Calculated properties

## hexagonal Mn$_3$Ga
DFT (r2SCAN) results
volume: 14.5 Å³ per atom

## tetragonal Cr$_2$Rh$_3$ (space group No. 139), (001) surface plane
DFT (r2SCAN) results
surface energy per unit area: 2.04 J m-2

## Mn5B6 (space group Cmmm)
r2SCAN+rVV10 results
calculated density: 6.28 g/cm3
energy above the lowest-energy combination of other phases: 19 meV atom⁻¹
E$_{coh}$ per atom: 5.45 eV per atom
DOS at E$_F$: 0.29 per eV per atom

## monoclinic ZrNbO$_4$F (space group No. 9)
DFT (r2SCAN) results
calculated density: 4.95 g/cm3
energy above the lowest-energy combination of other phases: 31 meV atom⁻¹
E$_{coh}$ per atom: 6.82 eV per atom

## triclinic Ag$_{16}$Al$_{15}$BTe$_8$Se$_{24}$ (space group No. 1)
HSEsol results
computed E$_g$: 2.11 eV

## rhombohedral Si$_5$O(PO$_4$)$_6$ (space group No. 148), (10$\bar{1}$1) surface plane
DFT (r2SCAN) results
surface energy per unit area: 1.33 J m-2

## hexagonal BaPd$_3$Ag$_2$ (space group No. 191)
DFT (r2SCAN) results
E$_{form}$: -0.37 eV per atom

## triclinic Ca$_{12}$ZrTi$_{11}$(BO$_3$)$_{24}$ (space group No. 2)
hybrid DFT (HSE06) results
computed E$_g$: 4.91 eV

## MnPt5 (space group Cmmm)
DFT (r2SCAN) results
remark: the magnetic order is undecided
maximum on-site magnetic moment: 4.08 μ_B
spontaneous magnetization: 0.00 T
absolute spin polarisation at the Fermi level: 0.00 %
energy by which FM order is favored over the best competing order: -5 meV per magnetic atom

## triclinic Sr$_8$Cr$_7$TeO$_{32}$ (space group No. 1)
DFT (r2SCAN) results
calculated density: 4.06 g/cm3
energy above the lowest-energy combination of other phases: 17 meV atom⁻¹
E$_{coh}$ per atom: 5.21 eV per atom

## rhombohedral Sc$_3$ZnN (space group No. 167), (01$\bar{1}$2) surface plane
DFT (r2SCAN) results
surface energy per unit area: 1.55 J m-2

## Li6CaCl8 (space group Fm-3m)
hybrid DFT (HSE06) results
computed E$_g$: 7.50 eV

## rhombohedral Ag$_2$Ta$_4$O$_{11}$ (space group No. 167)
an optimally tuned hybrid (PBE-based, with a spin-orbit correction) results
computed E$_g$^dir − E$_g$ (optimally tuned hybrid): 0.04 eV

## CdWN2 (space group P63/mmc)
r2SCAN+rVV10 results
total magnetic moment per atom: 0.00 μ_B/atom

## TaNbO4 (space group I41/a)
hybrid DFT (HSE06) results
computed direct band gap: 1.63 eV
computed SOC-corrected band gap: 1.45 eV
calculated density: 8.03 g/cm3
energy above the lowest-energy combination of other phases: 55 meV atom⁻¹

## triclinic Cd(H$_2$PO$_3$)$_2$·H$_2$O (space group No. 2)
hybrid DFT (HSE06) results
computed E$_g$: 6.98 eV

## Cu2HgGeS4 (space group Pc), (010) surface
DFT (r2SCAN) results
IP: 5.03 eV

## α-ZrPt, (131) surface plane
r2SCAN+rVV10 results
work function φ: 3.86 eV

## orthorhombic SrB$_4$S$_7$ (space group No. 31), (010) surface plane
DFT (r2SCAN) results
IP: 5.20 eV

## tetragonal CrAsO$_4$ (space group No. 109)
r2SCAN+U results
bulk modulus: 223 GPa

## orthorhombic La$_3$Ni$_3$Cu (space group No. 63)
DFT (r2SCAN) results
calculated density: 7.62 g/cm3
energy above the lowest-energy combination of other phases: 3 meV atom⁻¹
E$_{coh}$ per atom: 4.48 eV per atom
DOS at E$_F$: 0.70 per eV per atom

## As2Se3 (space group R-3m)
the study of doping limits (r2SCAN+rVV10, against HSE06's band edges) results
n-type pinning energy below the CBM: 0.72 eV
p-type Fermi level limit above E$_v$: 0.27 eV

## tetragonal TiCuAl$_2$ (space group No. 123), (101) surface plane
DFT (r2SCAN) results
work function φ: 4.23 eV

## hexagonal Pa$_4$Al$_3$ (space group No. 191), compare: mixture
RPBE against the same mixture relaxed again results
RPBE reaction energy for formation from the competing phases: 23 meV atom⁻¹